Computed values

vacant In site near the boundary between Al2O3 and In0.5Ga0.5As(110) (2.6 Å into the In0.5Ga0.5As from interface 2, the lower (110) face of In0.5Ga0.5As against Al2O3, at a site bonded to 4 As) was studied in HSE06 (remark: one site in one model; one charge is only metastable; the defect moves or rebonds away from this site; includes a wider rearrangement of the stack; this method missed its lab check; includes rebonding), where its Franck–Condon (vertical) charge transition level, +1 → 0, above the In0.5Ga0.5As valence band edge equals 1.34 eV, its reorganisation energy released in charge state 0 after vertical charge transition from +1 equals 0.45 eV, its Franck–Condon (vertical) charge transition level, 0 → +1, above the In0.5Ga0.5As valence band edge equals -0.02 eV, its reorganisation energy released in charge state +1 after vertical charge transition from 0 equals 0.91 eV and its configuration-coordinate difference ΔQ between the +1 and 0 charge states equals 9.0 amu^½ Å. Within B2GP-PLYP-D3(BJ)//ωB97X-D3(BJ), Cl⁺ fragment ion production via e⁻ + NbCl5(C2H4) → NbCl4(C2H4) + Cl⁺ + 2e⁻ in the gas phase (remark: not checked against measurements) is found to have a thermodynamic threshold (T = 0 K) of 15.86 eV. Within LDA on r2SCAN+rVV10 geometries, a free-standing (-111) film of 8 cation layers cut from monoclinic (P21/c) Hf0.5Zr0.5O2 (Hf and Zr in alternate planes, with 4 × (O replaced by 2 F) on each face per 44 Å² cell) (remark: not checked against measurements) is found to have an abs(E_vac(top face) − E_vac(bottom face)) of 0.00 eV. the surface reaction CH3C(O)2CHC(CH)O(ads) + O(ads) → CH3C(O)2CHC(C)O(ads) + OH(ads) on Ir(100) was studied in optB88-vdW//rev-vdW-DF2 (remark: the same calculation in rev-vdW-DF2 missed its lab check), where its activation energy Ea (reference: reactants adsorbed separately) equals 1.06 eV. Within r²SCAN, BAs:Cd (F-43m, [Cd] = 1.1×10²¹ cm⁻³, 3.12% of the B sublattice) (periodic array of neutral dopants, at the undoped r2SCAN lattice, site symmetry -43m) (remark: not checked against measurements) is found to have a mean radius R1 of the first coordination shell of Cd of 2.385 Å, a Cd offset from the regular lattice position of 0.00 Å and an average first-shell distance around the replaced atom in the undoped lattice of 2.072 Å. tetragonal HfO2:Sr,Ta (P42/nmc, 6.25% Sr and 12.5% Ta relative to all cations) (stress-free, one quasi-random Hf26Ta4Sr2O64 cell) was studied in r²SCAN (remark: not checked against measurements; the tetragonal cell is distorted, and is tetragonal only on average), where its smallest pseudocubic lattice constant equals 5.098 Å, its middle pseudocubic lattice parameter equals 5.124 Å and its long-axis lattice parameter of the pseudocubic cell equals 5.155 Å. Within r²SCAN, a Zn atom (neighbours O at 1.95, 1.98 and 2.02 Å; H at 1.62 Å; nearest metal Zn at 2.78 Å; 1.62 Å from the defect) at an O vacancy holding one H (charge -1; as H on metal; the missing O was bonded to 1 In and 2 Zn; nearest metals Zn at 1.7 Å, Zn at 1.9 Å, In at 2.1 Å, Zn at 3.3 Å and Zn at 3.5 Å) in indium zinc oxide (amorphous, 1 In per 1 Zn) (remark: such values missed their lab check; a learned potential made the glass; it may ionize in a larger cell; metals trap two of the electrons, and in HSE06 such forms are almost never as stable as charge +1; the sign means little, as η is near 1) is found to have a ⁶⁷Zn quadrupolar coupling constant C_Q of -15.1 MHz and a η (EFG) of 0.96. the reaction Ru(tmm)(CO)3* → Ru(tmm)(CO)2* + CO* on Ru(10-15) precovered with 8.9 CO per nm² (1.69 nm² cell, tmm: trimethylenemethane) was studied in rev-vdW-DF2, where its length of the breaking Ru-O bond in the transition state equals 2.53 Å, its absolute value of the transition-state imaginary frequency, frozen slab equals 39 cm⁻¹, its net Bader charge on the adsorbate in the activated complex equals -1.19 e and its zero-point energy correction to the forward activation energy equals -0.07 eV. Within r2SCAN-D4//ωB97X-D3(BJ), the gas-phase dissociative ionization e⁻ + CoCp(SMe2) → Co(SMe2) + Cp⁺ + 2 e⁻ (remark: not checked against measurements; a ground state's spin is unsure) is found to have a thermodynamic threshold (T = 0 K) of 12.06 eV. A C atom (in C5H8InO3; bonded to H and 2 C) of the adsorbed product of the step O-In(acac)2* + H2O → O-In(OH)(acac)* + Hacac (earlier: In(acac)3 binds at O-H and loses acac as Hacac) on non-crystalline InGaZnO4 carrying 6.9 OH per nm² of surface (coverage 0.86 per nm²) was studied in r2SCAN on r2SCAN+rVV10 geometries (remark: one small patch, and a learned potential made the glass; the surface is metastable, as it has a lower form; the product may have lower forms), where its Q_Bader of C (ground state) equals 0.12 e. Within r2SCAN+rVV10, a single Zn adatom on clean NiSi(010) (Pnma setting with b as the shortest axis) (remark: this method missed its lab check on barriers; probably depends on the cell's size; the thin slab distorts; the surface is metastable, as it has a lower form) is found to have an adatom migration barrier for hopping in the most favourable direction of 0.312 eV and a hopping barrier in the direction with the second-lowest diffusion barrier of 1.072 eV. sphalerite-structure AlN:(Ca,Sn) with 4.17 at.% Ca and 4.17 at.% Sn relative to all cations (stress-free, one quasi-random Al44Ca2Sn2N48 cell) was studied in PBEsol (remark: not checked against measurements), where its total energy relative to the wurtzite structure equals 56.3 meV per formula unit. Within rev-vdW-DF2, the band of the Hf-N stretch of N bonded to two C and Hf (mixed with the rock of CH3 bonded to C; skeletal bend at N bonded to two C and Hf; one mode per cell) at the reacting site after the step Si-H* + Hf(NEt2)4 → Si-Hf(NEt2)3* + HNEt2 on H–Si(100)(2×1) with one Si–H bond per dimer atom (1.2 nm² cell) (remark: the product may have lower forms) is found to have a mean bond distance of the stretching bonds of 2.020 Å. An As atom (bonded to 2 Ga at 2.48 to 2.54 Å and 1 As at 2.48 Å; 0.0 Å from the defect's centre; 1.2 Å into the GaAs from the interface) at an As dangling bond (backed by two Ga and one As) (charge -1; 1.2 Å into the GaAs from the interface) in a stack of Al2O3 on GaAs(001) (As-term.) was studied in PBEsol ΔSCF on HSE06 geometries (remark: atoms' shifts narrowly missed their lab check; one small model of the interface), where its As 3d binding energy shift with respect to the same atom without the defect equals -1.13 eV, its initial-state contribution to the As 3d core-level shift relative to the same atom without the defect equals -0.98 eV and its final-state contribution to the As 3d core-level shift relative to the same atom without the defect equals -0.15 eV. gaseous Sb(tBu)Cl2 (name: (tert-butyl)dichloroantimony) was studied in binary-encounter-Bethe (BEB) theory on Hartree-Fock orbitals with an ωB97M-V threshold (remark: not checked against measurements), where its k_ion (Maxwellian electrons, kBT = 2 eV) equals 4.8e-16 m³/s, its k_ion (Maxwellian electrons, kBT = 3 eV) equals 3.9e-15 m³/s, its k_ion (Maxwellian electrons, kBT = 5 eV) equals 2.6e-14 m³/s and its k_ion (Maxwellian electrons, kBT = 10 eV) equals 1.4e-13 m³/s. the first intermediate in the aqueous cleavage of the Ti-O bond of Ti(OH)F2-OTi(OH)3 (a cluster model of TiO2) by HF2⁻ (3 further explicit waters, etchant at 1 mol/L, a path on which the metal first binds the new group; at this point: with the bond whole and a new group other than water on the metal) was studied in ωB97M-V/SMD//B3LYP-D4, where its Wiberg index of the scissile Ti–O bond to the leaving group equals 1.38, its IAO partial charge of the central Ti equals 1.54 e and its IAO charge q(O) of the leaving atom equals -0.70 e.